First-principles data

- AgCuAl2Te4 in I-4: derived from a search for surface states (r2SCAN) (remark: may differ on a face or cut of like energy) share of the crystal's semilocal gap that the face keeps 100 %
- cubic Pb6GeO8 in F-43m: derived from a search for surface states (r2SCAN) share of the crystal's semilocal gap that the face keeps 95 %
- BaTe2 in I4/mcm: derived from a search for surface states (r2SCAN+rVV10) (remark: may differ on a face or cut of like energy) share of the crystal's semilocal gap that the face keeps 97 %
- orthorhombic ZnCd2MgO4 in Imma: derived from a search for surface states (r2SCAN+rVV10) (remark: may differ on a face or cut of like energy) share of the crystal's semilocal gap that the face keeps 93 %
- cubic double perovskite WMgBa2O6: derived from a search for surface states (r2SCAN) (remark: may differ on a face or cut of like energy) share of the crystal's semilocal gap that the face keeps 87 %
- trigonal ScAgSe2 in P-3m1: derived from a search for surface states (r2SCAN) share of the crystal's semilocal gap that the face keeps 100 %
- zircon-type ScAsO4 in I41/amd: derived from a search for surface states (r2SCAN) share of the crystal's semilocal gap that the face keeps 91 %
- AgZn2GaSe4 in I-42m: derived from a search for surface states (r2SCAN) (remark: may differ on a face or cut of like energy) share of the crystal's semilocal gap that the face keeps 100 %